Q: What does r2SCAN+rVV10 give for Ba6PdBi2 (space group P-62m)?
A: The ρ is 6.06 g cm⁻³, the energy relative to competing phases is 86 meV atom⁻¹, the cohesive energy is 3.28 eV atom⁻¹ and the electronic DOS g(EF) is 0.87 per eV per atom.

Task: estimate the DFT-r2SCAN result for Al2TeO6 (space group P42/mnm).
Answer: ρ 5.32 g cm⁻³, energy relative to competing phases -128 meV atom⁻¹ and cohesive energy 5.32 eV atom⁻¹

Task: estimate the DFT-r2SCAN result for Ge5Si3 (space group P-43m, No. 215).
Answer: ρ 4.29 g cm⁻³, energy relative to competing phases 11 meV atom⁻¹ and cohesive energy 4.16 eV atom⁻¹

Q: What does DFT-r2SCAN give for Pt3RhBa4Si3Sb (space group R3, No. 146)?
A: The ρ is 7.69 g cm⁻³, the energy relative to competing phases is 52 meV atom⁻¹, the cohesive energy is 4.96 eV atom⁻¹ and the electronic DOS g(EF) is 0.22 per eV per atom.